Computed values

Calculations on the gas-phase dissociative ionization e⁻ + BCl2(SMe) → BCl(SMe) + Cl⁺ + 2 e⁻ with PBE0-D3(BJ)//ωB97X-D3(BJ) (remark: not checked against measurements) yield a reaction threshold energy from thermochemistry at 0 K of 17.96 eV. Calculations on the gas-phase ion-pair formation e⁻ + EtCOMe → CH3CH2CO⁺ + CH3⁻ + e⁻ (parent molecule: 2-butanone) with PBE0-D3(BJ)//ωB97X-D3(BJ) (remark: not checked against measurements) yield a reaction threshold energy from thermochemistry at 0 K of 10.43 eV. With ωB97M-V//ωB97X-D3(BJ), we obtain for dissociative electron capture by ClF to give Cl + F⁻ in the gas phase (remark: not checked against measurements) a reaction threshold energy from thermochemistry at 0 K of -0.69 eV. With B2GP-PLYP-D3(BJ)//ωB97X-D3(BJ), we obtain for the gas-phase dissociative electron attachment e⁻ + SiMe2(NH2)2 → SiMe2(NH2)⁻ + NH2 (remark: not checked against measurements) a reaction threshold energy from thermochemistry at 0 K of 3.94 eV. With ωB97M-V//ωB97X-D3(BJ), we obtain for electron-impact dissociative attachment of CoHF gas forming CoH and F⁻ (remark: not checked against measurements) a reaction threshold energy from thermochemistry at 0 K of 1.58 eV. Calculations on dissociative electron capture by BaS to give Ba + S⁻ in the gas phase with PBE0-D3(BJ)//ωB97X-D3(BJ) (remark: not checked against measurements) yield a reaction threshold energy from thermochemistry at 0 K of 2.55 eV. With PBE0-D3(BJ)//ωB97X-D3(BJ), we obtain for the gas-phase ion-pair formation e⁻ + TiCl3(SMe) → TiCl3⁻ + SMe⁺ + e⁻ (remark: not checked against measurements) a reaction threshold energy from thermochemistry at 0 K of 9.70 eV. Calculations on the gas-phase dissociative ionization e⁻ + AlH2(NEt2) → AlH2 + NEt2⁺ (rearranged) + 2 e⁻ with r2SCAN-D4//ωB97X-D3(BJ) (remark: not checked against measurements) yield a reaction threshold energy from thermochemistry at 0 K of 8.96 eV. Calculations on the gas-phase dissociative electron attachment e⁻ + HfMeCl → HfMe⁻ + Cl with PBE0-D3(BJ)//ωB97X-D3(BJ) (remark: not checked against measurements) yield a reaction threshold energy from thermochemistry at 0 K of 4.99 eV. With PBE0-D3(BJ)//ωB97X-D3(BJ), we obtain for electron-impact dissociative attachment of SnBr$_{3}$ gas forming SnBr$_{2}$ and Br⁻ (remark: not checked against measurements) a reaction threshold energy from thermochemistry at 0 K of -1.72 eV. Calculations on electron-attachment-induced dissociation of gaseous BH$_{3}$·THF into BH$_{2}$·THF and a free H⁻ ion (thf: tetrahydrofuran) with ωB97M-V//ωB97X-D3(BJ) (remark: not checked against measurements) yield a reaction threshold energy from thermochemistry at 0 K of 3.60 eV. With PBE0-D3(BJ)//ωB97X-D3(BJ), we obtain for the gas-phase dissociative electron attachment e⁻ + Ni(CO)3(CNMe) → Ni(CO)3 + CNMe⁻ (as loosely held pieces) (CNMe: methyl isocyanide) (remark: not checked against measurements) a reaction threshold energy from thermochemistry at 0 K of 1.58 eV. With r2SCAN-D4//ωB97X-D3(BJ), we obtain for the gas-phase dissociative electron attachment e⁻ + ZnEt2(thf) → ZnEt(thf) + C2H5⁻ (thf: tetrahydrofuran) (remark: not checked against measurements) a reaction threshold energy from thermochemistry at 0 K of 3.09 eV. Calculations on the gas-phase dissociative ionization e⁻ + CuCl(thf) → Cu(thf) + Cl⁺ + 2 e⁻ (thf: tetrahydrofuran) with B2GP-PLYP-D3(BJ)//ωB97X-D3(BJ) (remark: not checked against measurements) yield a reaction threshold energy from thermochemistry at 0 K of 17.77 eV. Calculations on the gas-phase dissociative electron attachment e⁻ + Si(CF3)2 → Si(CF3)⁻ + CF3 with ωB97M-V//ωB97X-D3(BJ) (remark: not checked against measurements) yield a reaction threshold energy from thermochemistry at 0 K of 1.33 eV. With PBE0-D3(BJ)//ωB97X-D3(BJ), we obtain for dissociative ionization of gaseous CoCl$_{2}$(OH$_{2}$) to CoCl$_{2}$⁺ + H$_{2}$O + 2e⁻ by electron impact (remark: not checked against measurements) a reaction threshold energy from thermochemistry at 0 K of 11.08 eV. With r2SCAN-D4//ωB97X-D3(BJ), we obtain for the CO⁺ + FeCl(CO) + 2e⁻ fragmentation channel of gas-phase FeCl(CO)$_{2}$ under electron impact (remark: not checked against measurements; a ground state's spin is unsure) a reaction threshold energy from thermochemistry at 0 K of 14.89 eV. Calculations on the gas-phase dissociative ionization e⁻ + MgH(tBu) → MgH⁺ + tBu + 2 e⁻ with CCSD(T)//ωB97X-D3(BJ) (remark: not checked against measurements) yield a reaction threshold energy from thermochemistry at 0 K of 9.05 eV. Calculations on the capture of a free electron by vapor-phase ZnCl(OH) with dissociation to ZnCl⁻ + OH with ωB97M-V//ωB97X-D3(BJ) (remark: not checked against measurements) yield a reaction threshold energy from thermochemistry at 0 K of 1.97 eV. With B2GP-PLYP-D3(BJ)//ωB97X-D3(BJ), we obtain for the gas-phase electron-impact dissociative ionization NbO$_{2}$ + e⁻ → O⁺ + NbO + 2e⁻ (remark: not checked against measurements) a reaction threshold energy from thermochemistry at 0 K of 20.39 eV. Calculations on the gas-phase dissociative ionization e⁻ + FCO → CO + F⁺ + 2 e⁻ with B2GP-PLYP-D3(BJ)//ωB97X-D3(BJ) (remark: not checked against measurements) yield a reaction threshold energy from thermochemistry at 0 K of 18.88 eV. With PBE0-D3(BJ)//ωB97X-D3(BJ), we obtain for the gas-phase dissociative ionization e⁻ + GePhCl3 → GeCl3 + Ph⁺ + 2 e⁻ (remark: not checked against measurements) a reaction threshold energy from thermochemistry at 0 K of 11.86 eV. With r2SCAN-D4//ωB97X-D3(BJ), we obtain for the gas-phase dissociative ionization e⁻ + OEt → C2H5 + O⁺ + 2 e⁻ (parent molecule: ethoxyl radical) (remark: not checked against measurements; a structure keeps a stray imaginary mode) a reaction threshold energy from thermochemistry at 0 K of 17.67 eV. Calculations on the gas-phase dissociative electron attachment e⁻ + TiCl4(PH3) → TiCl4⁻ + PH3 with PBE0-D3(BJ)//ωB97X-D3(BJ) (remark: not checked against measurements) yield a reaction threshold energy from thermochemistry at 0 K of -2.59 eV.